Computed values

1. m-HfO2, defect pair of a Ti atom occupying a Hf lattice site and an O vacancy (Ti_Hf–V_O), charge -2, spin 1, on the O site with 4 Hf at a mean 2.20 Å, about C1 symmetry, nucleus: O with 2 Hf at 1.98 to 2.06 Å and 1 Ti at 2.13 Å, 2.13 Å from the atom with the most spin: DD-PBE0 on HSE06 geometries ¹⁷O hyperfine coupling (A_xx + A_yy + A_zz)/3 2.13 MHz, A_dip(¹⁷O) (A∥ = A_iso + 2A_dip) -0.55 MHz, C_Q(¹⁷O) -0.26 MHz, local spin population from Voronoi analysis 0.025 electrons
2. alpha-quartz O2Si, defect pair of a F atom occupying an O lattice site and an O vacancy (F_O–V_O), charge 0, spin 1/2, about C1 symmetry, nucleus: O with 2 Si at 1.61 to 1.62 Å, 3.19 Å from the atom with the most spin: PBEsol on HSE06 geometries ¹⁷O hyperfine coupling (A_xx + A_yy + A_zz)/3 -20.0 MHz, A_dip(¹⁷O) (A∥ = A_iso + 2A_dip) -2.08 MHz, C_Q(¹⁷O) -5.19 MHz, local spin population from Voronoi analysis 0.034 electrons